Computed values

Crystal	Space group	Theory	Bandgap difference (lowest direct − fundamental, DD-r2SCANH) [eV]
Mo3S8Se2W2	No. 156	DD-r2SCANH with spin-orbit coupling	0.00
As5Na2S9Tl	No. 1	DD-r2SCANH with spin-orbit coupling	0.19